Computed values

With r²SCAN+U, we obtain for CuNi2PtO5 in C2/m a site magnetic moment (max.) of 1.67 Bohr magnetons, a saturation magnetization of 0.00 T and a FM stabilisation energy against the most favourable competing order of -92 meV per magnetic atom.
Calculations on Mg3CoAl2O8 in C2/m with r²SCAN+U yield a net spin moment of 0.0 μB per atom.